Computed values

formula, symmetry, case, theory, remark, ΔE_sub [eV]
MoCoNi2Si5, No. 119, "Re_{Mo}, 1 in 5", DFT (r2SCAN), -, 0.62
NiAl2O4, No. 141, "Be_{Al}, 1 in 8", TM, doubtful: it includes the strain energy of another functional's geometry, 2.39
Na4HF3, No. 221, "Ca_{Na} (next to 4 F and 2 H), 1 in 16", DFT (r2SCAN), doubtful, 1.62
AuSb, No. 166, "Sn_{Sb}, 1 in 14", vdW-DF, doubtful: it includes the strain energy of another functional's geometry, -0.35
Zr2RhPt3Si4, No. 115, "Hf_{Zr}, 1 in 8", hybrid DFT (HSE06), doubtful: it includes the strain energy of another functional's geometry, 0.37
RhCuAl2, No. 225, "Si_{Al}, 1 in 16", DFT (LDA), doubtful: it includes the strain energy of another functional's geometry, 0.62
Ti3MoSi4, No. 47, "Re_{Mo}, 1 in 4", r²SCAN+SOC, doubtful: it includes the strain energy of another functional's geometry, 0.57
Ge5Te6, No. 12, "Sb_{Ge} (site 2 of 3), 1 in 15", rVV10, -, -0.20
Rb2SbF5, No. 63, "Pb_{Sb}, 1 in 4", PET-OMat-S (machine-learned potential), -, 1.74
Fe2Al3Si, Fd-3m, "As substituting for Al, 1 in 12", r²SCAN+rVV10, -, 1.26
ZrNi2Si2, No. 139, "Ag_{Ni}, 1 in 10", MACE-MPA-0 (machine-learned potential), -, 1.91
TiIrRhIn, No. 119, "Sn_{In}, 1 in 8", SCAN+rVV10, doubtful: it includes the strain energy of another functional's geometry, -0.14